Computed values

With DFT (r2SCAN), we obtain for the (11-20) surface of Tm3MgIr4 (R-3m) a work function of 4.0 eV.

With r²SCAN+rVV10, we obtain for the (001) surface of tetragonal TbS$_{2}$ (P4/nmm) a work function of 5.5 eV.

Calculations on the (101) surface of orthorhombic OsMn (Pmma) with DFT (r2SCAN) yield a work function of 4.2 eV.

With DFT (r2SCAN), we obtain for the (130) surface of orthorhombic Ti$_{4}$GeN$_{2}$ (Cmcm) a work function of 3.8 eV.

Calculations on the (100) surface of tetragonal In$_{6}$ZrLi (P4/mmm) with DFT (r2SCAN) yield a work function of 4.1 eV.

Calculations on the (001) surface of orthorhombic WErC$_{2}$ (Pnma) with DFT (r2SCAN) yield a work function of 4.6 eV.

Calculations on the (21-30) surface of Sr3CrS5 (P63/mcm) with DFT (r2SCAN) yield a work function of 2.9 eV.

With DFT (r2SCAN), we obtain for the (210) surface of tetragonal Ga$_{2}$InY$_{2}$ (P4/mbm) a work function of 4.1 eV.